Computed values

r²SCAN-D4//ωB97X-D3(BJ) run on the gas-phase ion-pair formation e⁻ + InMe(OiPr) → In(OiPr)⁺ + CH3⁻ + e⁻ (remark: not checked against measurements) finished: minimum energy thermochemically required for the reaction at 0 K = 8.89 eV
HSE run on Se on Hf's site in free-standing monolayer 1T-HfSe2 (remark: such sites, shapes and spins missed their lab check) finished: total magnetic moment (spin only) in charge state 0 = 0.0 μB, total magnetic moment (spin only) in charge state -1 = 1 μB, total magnetic moment (spin only) in charge state -2 = 0.0 μB
HSE06 (relaxed in HSE06) run on self-trapped holes (a peroxide at charge +2) in amorphous InGaZnO4, on atoms within a few Å of an O site at the top of the valence band, originally bonded to Zn at 1.95 Å, Ga at 1.95 Å, Zn at 2.00 Å, In at 2.17 Å, Fermi level at the conduction band minimum, against the perfect film (remark: a learned potential made the glass; not checked against measurements, and a related check on crystals missed; one site in one model) finished: E_f (q = +2) = 3.75 eV
GGA-PBEsol run on cubic platinum (Pt) [Fm3̄m], free-standing 0.44 nm diameter [111] nanowire, 7 atoms per unit cell, T = 300 K, transport along the wire axis (remark: not checked against measurements) finished: ballistic electrical conductance for a chemical potential shift of -0.2 eV = 1.99 G₀, ballistic electrical conductance for a chemical potential shift of -0.1 eV = 2.46 G₀, ballistic electrical conductance for a chemical potential shift of +0.1 eV = 2.03 G₀, ballistic electrical conductance for a chemical potential shift of +0.2 eV = 1.58 G₀
ωB97X-D3(BJ) run on gaseous GeH3(vinyl), name: vinylgermane finished: distance from the germanium centre to a ligand hydrogen atom = 1.535 Å, distance from the germanium centre to a ligand carbon atom = 1.938 Å, minimum bond angle θ(C–Ge–H) = 108 degrees, maximum C-Ge-H angle = 111 degrees, smallest ∠(H–Ge–H) = 108 degrees, largest hydrogen–germanium–hydrogen bond angle = 110 degrees
HSE run on rutile titanium(IV) oxide, V_{Ti}–V_{O} pair, charge -1, spin 1/2, about C1 symmetry, nucleus: O with 3 Ti at 1.93 to 2.00 Å, 2.65 Å from the atom with the most spin (remark: this charge is never the stable one) finished: ¹⁷O isotropic hyperfine coupling constant = -4.82 MHz, ¹⁷O anisotropic HFCC A_aniso (A∥ = A_iso + 2A_aniso) = -3.47 MHz, oxygen-17 quadrupole coupling constant (QCC) = 2.11 MHz, EFG asymmetry (V_xx − V_yy)/V_zz = 0.62, atomic spin population (Voronoi partitioning) = 0.018 electrons, s-orbital spin population in the atom's PAW sphere = 0.001 electrons
r²SCAN+rVV10//rev-vdW-DF2 run on BH₂Cl* → BHCl* + H* on Rh(211) (remark: the same calculation in rev-vdW-DF2 missed its lab check; the slab's lower magnetic state isn't used) finished: activation barrier relative to the adsorbed reactant = 0.04 eV, energy of the activated complex relative to the reactant in the gas phase = -2.87 eV
HSE06-D3(BJ)//r²SCAN+rVV10 with a CCSD(T) cluster correction run on Si(111), with one H on each top Si atom, etch step (*Si)SiF3 + HF(g) + NH3(g) → *SiH + NH3(g) + SiF4(g) (HF breaking the last Si-Si back bond, with NH3 as the proton's relay; once the site has reacted with 2 HF), 1.15 nm² cell (remark: not checked against measurements) finished: ΔE_co-ads of the two molecules prior to reaction (negative means binding) = -0.79 eV, reaction energy ΔE = E(separated products) − E(separated reactants) = -1.83 eV, reaction energy with products still adsorbed, relative to the separated reactants = -2.22 eV, E_des,total (both gaseous products) = 0.40 eV
RPBE//rev-vdW-DF2 run on reaction Ru(C6H6)(chd)* → Ru(cyclo[CCHCHCHCHCH])(chd)* + H* on Ru(0001) precovered with 7.5 H per nm², 1.59 nm² cell, chd: 1,3-cyclohexadiene finished: change in transition-state energy from the clean surface, with both energies relative to the gas = 0.24 eV
scalar-relativistic r²SCAN run on isolated neutral He–Br diatomic system, lowest-lying electronic state obtained finished: splitting between the two lowest-energy electron configurations found (R = 2 Å) = 0.75 eV, splitting between the two lowest-energy electron configurations found (R = 2.2 Å) = 0.41 eV, splitting between the two lowest-energy electron configurations found (R = 2.4 Å) = 0.22 eV, splitting between the two lowest-energy electron configurations found (R = 2.6 Å) = 0.12 eV, splitting between the two lowest-energy electron configurations found (R = 2.8 Å) = 0.06 eV
PBEsol on r²SCAN+rVV10 geometries run on Ru/o-Hf₀.₅Zr₀.₅O₂/Ru stack in short circuit ((111)-oriented Pca2_1 film, (0001)-oriented metal), 6 cation layers, ordered alloy, hcp Ru strained to match the film, abrupt interfaces, single domain, P referenced to cubic fluorite, 1/2 extra H per outermost cation at the top interface, P pointing toward that interface (remark: not checked against measurements) finished: out-of-plane electric field E_z inside the film (negative if antiparallel to P) = 0.5 MV/cm
HSE06-D3//r²SCAN+rVV10 run on atomic H adsorbed on AlN(10-10), with one F on each top Al and one H on each top N, surface coverage 1.08 /nm² (remark: not checked against measurements) finished: adsorption energy E_ads (negative = exothermic) = -0.06 eV, E(adsorbate/surface) − E(surface) − ½E(H₂) = 2.21 eV
GGA-PBEsol run on Pt2Si [I4/mmm], Cl on Si's site (remark: not checked against measurements) finished: relative formation energy of Cl (most stable site = 0) under extreme Pt-rich conditions, at which a native defect forms at no energy cost = 0.00 eV, relative formation energy of Cl (most stable site = 0) under extreme Si-rich conditions, at which a native defect forms at no energy cost = 3.58 eV, E_f − E_f,min for Cl sites at mid-range chemical potentials = 1.27 eV
HSE run on O₂ molecule at an interstitial site in amorphous InGaZnO with an In:Ga:Zn ratio of 2:1:2, at a site next to a void, relaxing in charge state 0 to triplet O₂ with one O–Zn bond of 2.45 Å and the other O not bonded to any metal, Fermi level at the CBM, relative to O₂ gas (remark: a learned potential made the glass; not checked against measurements, and a related check on crystals missed; without dispersion; one site in one model) finished: E_f (q = -1) = 0.92 eV, E_f (q = -2) = 0.67 eV
HSE run on N on O's site in a stack of monoclinic HfO2(010) between W(110) electrodes, 9.8 Å from the electrode's outer plane at interface 1, in the monoclinic HfO2, at a site bonded to 3 Hf, 9.4×10¹³ per cm² (remark: one site in one model; not checked against measurements) finished: formation energy with E_F at the electrode Fermi level, relative to N₂ and O₂ molecules = 3.76 eV
rev-vdW-DF2 run on orthorhombic Zn₁₆Ti [Cmcm] finished: highest phonon wavenumber, LO-TO splitting not included = 242 cm^-1, ZPE = 0.024 eV/atom, molar vibrational entropy at 298 K (per mole of formula units) = 690.9 J/(mol K)
B2GP-PLYP-D3(BJ)//ωB97X-D3(BJ) run on reaction IrO₂Br₂(g) + e⁻ → IrO₂Br⁺(g) + Br⁻(g) + e⁻ (remark: not checked against measurements; spin-contaminated) finished: minimum energy thermochemically required for the reaction at 0 K = 7.38 eV
ωB97M-V//ωB97X-D3(BJ) run on gas-phase dissociation ZnMe(NC4H8) → Zn(NC4H8) + CH3, ligand: pyrrolidino (remark: not checked against measurements) finished: dissociation energy at 0 K = 3.27 eV
r²SCAN on r²SCAN+rVV10 geometries run on bare RuAl(110), C atom (in C6H18N3Sn; bonded to 3 H and N; C-N 1.47 Å) of reacted Sn(NMe2)4 (split into C6H18N3Sn (on Al and Ru) and C2H6N (on Al and Ru)), coverage 1.00 per nm² (remark: other products may be lower) finished: ground-state Bader charge of C = 0.26 e, Bader charge on core-ionised C, counting the hole's positive charge = -0.83 e, core-hole-induced increase in the adsorbate's Bader electron count (overestimates CT) = 0.56
HSE06-D3(BJ)//r²SCAN+rVV10 run on Si₀.₅Ge₀.₅(100) (2×1) reconstruction with one H on each atom of the dimers, etch step (*Ge)2(*SiH)GeH + H2O2(g) → (*Ge)2GeH(OH) + *SiH(OH) (H2O2 breaking the Ge-Si dimer bond), surface unit cell of 1.22 nm² (remark: not checked against measurements; one random arrangement of the alloy) finished: ΔE from the separated reactants to the product = -4.58 eV
r²SCAN on r²SCAN+rVV10 geometries run on pristine W(110), surface W atom (bonded to 10 W, and to F of the adsorbate; level with the adsorbate-free surface's top heavy atom) beside intact adsorbed hexafluoroacetylacetone (enol), at a coverage of 0.88/nm² finished: ground-state Bader charge of W = 0.11 e, Bader charge on core-ionised W, counting the hole's positive charge = -0.46 e
ωB97M(2)//PBE0-D3(BJ) run on gas-phase reaction SiF3(StBu) → SiF3(SH) + Me2C=CH2 (remark: not checked against measurements) finished: single-step barrier height in enthalpy at 298 K = 193.7 kJ mol⁻¹
scalar-relativistic r²SCAN run on isolated neutral Zn–Hf diatomic system, ΔE = E_pair − ΣE_atom, lowest electronic state identified (remark: not checked against measurements) finished: E_int at R = 0.8 Å = 423.2 eV, E_int at R = 0.9 Å = 252.0 eV
optB86b-vdW run on 3-layer WS₂ with AbA BcB CbC stacking, stacking listed bottom to top, anions in uppercase (remark: not checked against measurements) finished: distance between neighboring atomic planes at the interface of layers 1 and 2 from the bottom = 3.069 Å, distance between neighboring atomic planes at the interface of layers 2 and 3 from the bottom = 3.076 Å
r²SCAN run on beta-gallium sesquioxide [C2/m], Cr_{Ga}, Ga site surrounded by 6 O atoms averaging 2.00 Å away, m_tot(q = +1) = 2 μB, m_tot(q = 0) = 3 μB (remark: such values missed their lab check) finished: emission FWHM at 0 K for electron capture in charge state +1 = 0.56 eV
HSE run on bixbyite diindium trioxide, H_{O}, atoms exchanged with reservoirs of the pure elements (remark: not checked against measurements) finished: defect formation energy at mid-gap = 1.98 eV, favored charge state for the Fermi level at the gap center = 1 e, defect formation energy at the valence band maximum (q = +1) = 0.67 eV
PBEsol on HSE06 geometries run on 4H-carborundum [P6₃mc], N_{C}–B_{C} pair, 4H polytype, charge +1, spin 1/2, on the hexagonal site of C and the quasi-cubic site of C, about C1 symmetry, nucleus: Si with 3 C at 1.87 to 1.90 Å and 1 B at 2.00 Å, 2.0 Å from the atom with the most spin finished: atomic spin population (Voronoi partitioning) = 0.072 electrons
HSE run on CuAu-I ordered InGaAs2 [P-4m2], Na migration by the interstitial mechanism, an ordered alloy, path: the lowest for long-range travel within one plane, charge +1 (remark: a rival form or path lies close; not checked against measurements) finished: lowest eigenvalue of the saddle-point elastic dipole tensor relative to the orientation-averaged ground state (positive for lattice expansion) = -3.1 eV, middle eigenvalue of ΔP = P_saddle − ⟨P_ground state⟩, with ⟨ ⟩ the average over orientations (positive for lattice expansion) = 3.2 eV, largest principal value of the saddle-point elastic dipole tensor relative to the orientationally averaged ground-state dipole tensor (positive for lattice expansion) = 4.0 eV
r²SCAN-D4//ωB97X-D3(BJ) run on loss of one Ru atom from Ru(NH₂) to give NH₂ in the gas phase (remark: not checked against measurements; an atom's spin-orbit lowering may be too small) finished: dissociation energy at 0 K = 2.69 eV
ωB97M-V/SMD//B3LYP-D4 run on first transition state for cleavage of the Si–N bond in the SiCN cluster model Si(CH₃)(NH₂)₂-NHSiH₃ by OH⁻ in aqueous solution, 3 further explicit waters, etchant at 1 mol/L, associative path; at this point: Si-O forms finished: Si-N Wiberg bond order (bond to the leaving group) = 0.74, IAO-derived charge of the silicon center = 1.64 e, IAO charge on the leaving N = -1.18 e, Wiberg index of the developing Si···O bond = 0.20
r²SCAN+rVV10 run on amorphous SiO2 with 4.1 OH per nm², reaction [C5H15N2Si]* + Ru(tmm)(CO)3 → [C5H15N2Si]Ru(tmm)(CO)2* + CO (Ru(tmm)(CO)3 = tricarbonyl(trimethylenemethane)ruthenium) at a full inhibitor layer of tris(dimethylamino)(methyl)silane (bound by SiMe(NMe2)3 + H* → SiC5H15N2* + C2H7N; 1.4 per nm²), 1.45 nm² cell (remark: not checked against measurements; an unconfirmed saddle; one patch of a glass that a learned potential made; the slab has a lower form) finished: apparent activation energy relative to the separated reactants = 1.37 eV, transition-state energy relative to the adsorbed state = 2.01 eV
r²SCAN+rVV10 run on free-standing ZrO₂ slab (parent phase: non-polar orthorhombic Pbcn, orientation: (011), cation layers: 3), Miller indices referred to a 5.0 × 5.6 × 5.2 Å cell, clean surface (remark: not checked against measurements; the Pbcn crystal isn't quite a minimum; the film left that phase as it relaxed, and what it became depends on the search; the k-mesh can miss a band edge) finished: ionisation potential averaged over the two faces = 7.62 eV, electron affinity referenced to the mean vacuum level of the two surfaces = 3.42 eV, calculated E_g (counting any surface states) = 4.20 eV